DFT results

Formula; System; Theory; Remark; Absolute IR intensity A per cell (E ∥ surface, both directions summed) [km/mol]
α-cristobalite SiO2(101) with 4.9 single silanols per nm²; "band of the Si-O stretch of OH bonded to Si (mixed with the bend of OH bonded to Si; the lower in wavenumber of 2 such; one mode per cell) at the reacting site after the step O-HfCl2(OH)* + H2O → O-HfCl(OH)2* + HCl (earlier: HfCl4 binds at O-H and loses Cl as HCl, then H2O replaces the grafted group's Cl with OH, releasing HCl), 1.6 nm² cell"; PBEsol; "not checked against measurements; the product may have lower forms; rough, from few k-points"; 23